Calculated properties

Zn3Li10Ge4O16 (space group No. 1) by r²SCAN -> CBM effective mass 0.47 mₑ
Ru2RaO6 (space group No. 162) by r²SCAN -> CBM effective mass 8.20 mₑ
Mg3SnTe4 (space group I-42m) by r2SCAN+rVV10 -> CBM effective mass 0.53 mₑ
CaHfS3 (space group Pnma) by r²SCAN -> CBM effective mass 0.57 mₑ
CuSbOS (space group No. 57) by r²SCAN -> CBM effective mass 0.65 mₑ
ordered AgI0.75Br0.25 (space group No. 121) by r2SCAN+rVV10 -> CBM effective mass 0.22 mₑ
NbS2Cl2 (space group No. 12) by r2SCAN+rVV10 -> CBM effective mass 2.00 mₑ
(C6H10N2)(ClO4)2 (space group No. 2) by r2SCAN+rVV10 -> CBM effective mass 4.60 mₑ
DyCaNaF6 (space group No. 143) by r²SCAN -> CBM effective mass 0.59 mₑ
lanthanum fluoride (space group No. 194) by r²SCAN -> CBM effective mass 43.00 mₑ
C14H18I2N2P2 (space group P21) by r2SCAN+rVV10 -> CBM effective mass 9.00 mₑ
Ag2IrF6 (space group P42/mnm) by r²SCAN -> CBM effective mass 39.00 mₑ
TaHfScO6 (space group No. 102) by r²SCAN -> CBM effective mass 1.80 mₑ
GaKRb2Cl6 (space group No. 164) by r2SCAN+rVV10 -> CBM effective mass 0.67 mₑ
AlSnBrCl4 (space group C2/m) by r2SCAN+rVV10 -> CBM effective mass 0.82 mₑ
MnBe2Br6 (space group No. 72) by r2SCAN+U+rVV10 -> CBM effective mass 18.00 mₑ
VI2Br (space group No. 38) by r2SCAN+U+rVV10 -> CBM effective mass 9.30 mₑ
ZrLa2N2Te2 (space group No. 139) by r²SCAN -> CBM effective mass 0.36 mₑ
CsRbAuCl (space group R3m) by r2SCAN+rVV10 -> CBM effective mass 0.46 mₑ
RbInPaCl6 (space group P-31c) by r2SCAN+rVV10 -> CBM effective mass 16.00 mₑ
UV2O6 (space group P42/mnm) by r2SCAN+U -> CBM effective mass 37.00 mₑ
VBaF5 (space group No. 15) by r2SCAN+U -> CBM effective mass 43.00 mₑ
FrBaTaS4 (space group P21/m) by r2SCAN+rVV10 -> CBM effective mass 3.00 mₑ
KGdNiO3 (space group Cmcm) by r2SCAN+U -> CBM effective mass 7.30 mₑ
TiAl2La3O9 (space group No. 12) by r2SCAN+U -> CBM effective mass 0.62 mₑ
SrTaO2N (space group Pmc21) by r²SCAN -> CBM effective mass 0.73 mₑ
double perovskite cesium sodium bismuth chloride by r2SCAN+rVV10 -> CBM effective mass 0.66 mₑ
C4H16N10O6S (space group No. 2) by r2SCAN+rVV10 -> CBM effective mass 5.40 mₑ
CrLiP2Se6 (space group No. 5) by r2SCAN+rVV10 -> CBM effective mass 2.60 mₑ
LaCrO3 (space group Pnma) by r2SCAN+U -> CBM effective mass 1.10 mₑ
NpYCs2Se4 (space group No. 10) by r2SCAN+rVV10 -> CBM effective mass 0.51 mₑ
Ca2Ba2P2O (space group No. 139) by r2SCAN+rVV10 -> CBM effective mass 0.28 mₑ